{"compound": "orthorhombic Ga5P3Se3", "space_group": "Pmm2", "method": "rSCAN", "mean atomic volume [Å^3/atom]": 23}
{"compound": "tetragonal Cs2PtH2", "space_group": "I4/mmm", "method": "HSE06", "maximum phonon frequency at Γ (simulation cell) [cm⁻¹]": 1951}
{"compound": "NaO2F2", "space_group": "C2/m", "method": "r2SCAN", "mean atomic volume [Å^3/atom]": 13}
{"compound": "Ta2ZrWC3", "space_group": "R3m", "method": "HSE06", "remark": "doubtful: it includes the strain energy of another functional's geometry", "formation energy from the elements [eV/atom]": -0.6}
{"compound": "Ti4ZrCu", "space_group": "P4/mmm", "method": "rev-vdW-DF2", "remark": "doubtful: it includes the strain energy of another functional's geometry", "formation energy from the elements [eV/atom]": 0.0}
{"compound": "rhombohedral Ga2Al3PSb4", "space_group": "R3m", "method": "r2SCAN", "cell parameter a [angstrom]": 4.257, "lattice parameter c [angstrom]": 52.19, "calculated density [g/cm³]": 4.491, "mean nearest-neighbor separation [angstrom]": 2.570}
{"compound": "MgCuSn", "space_group": "F-43m", "method": "PET-OMat-S (machine-learned potential)", "formation energy from the elements [eV/atom]": -0.2}
{"compound": "Ge4Si", "space_group": "I4/mmm", "method": "PBEsol", "density of states N(E) averaged over approximately EF ± 0.2 eV [states/eV per atom]": 0.387, "Drude plasma energy ħω_p averaged over directions [eV]": 8.888, "basal-plane Drude plasma energy ħω_p [eV]": 8.339, "c-axis unscreened plasma energy [eV]": 9.894, "ρ × λ (directional average) [10⁻¹⁶ Ω m²]": 7.676, "basal-plane resistivity scaling figure of merit (ρ0λ) [10⁻¹⁶ Ω m²]": 8.418}
{"compound": "MgHg3SSe2Te", "space_group": "Cm", "system": "+2.4% biaxial strain in the (100) plane", "method": "PBEsol", "energy difference ΔE with respect to the unstrained lattice [meV atom⁻¹]": 8.154, "average in-plane normal stress (+ tensile, − compressive) [GPa]": 1.896}
{"compound": "ZnO", "system": "ε_[11-20] = +1%, uniaxial", "method": "r2SCAN", "energy difference ΔE with respect to the unstrained lattice [meV atom⁻¹]": 0.433, "uniaxial stress (tension positive) [GPa]": 1.178}
{"compound": "hexagonal FrScTe2", "space_group": "P6_3/mmc", "method": "PET-MAD-S 1.6 (machine-learned potential)", "lowest ω_opt(Γ) (< 0 if imaginary) [cm⁻¹]": 27.23}
{"compound": "Sn2ScSbS5", "space_group": "R3m", "method": "rVV10", "formation energy from the elements [eV/atom]": -0.9}
{"compound": "monoclinic Zr5W", "space_group": "C2/m", "method": "PBEsol", "elastic Debye temperature θD [K]": 266.4}
{"compound": "AgAlTe2", "space_group": "P-4m2", "method": "HSE06", "formation energy from the elements [eV/atom]": -0.5}
{"compound": "Ca4AuZn", "space_group": "P4/mmm", "method": "PET-OMat-S (machine-learned potential)", "mean atomic volume [Å^3/atom]": 30}
{"compound": "RuRh2", "space_group": "P-3m1", "method": "LDA", "density of states N(E) averaged over approximately EF ± 0.2 eV [states/eV per atom]": 1.040, "⟨vF⟩ [10⁵ m/s]": 5.595}